Simulation summary

crystal & symmetry & case & functional & remark & surface formation energy [J m-2] \\
\hline
Mo3TiSr4O12 & No. 123 & (001) facet & r2SCAN & - & 1.27 \\
Sc3SiS2 & No. 71 & (001) facet & r2SCAN & - & 0.75 \\
SnPtRuZrHfTe & No. 25 & (011) facet & r2SCAN & may be polar & 1.55 \\
Sb2Te & No. 164 & (10-14) facet & r2SCAN+rVV10 & - & 0.40 \\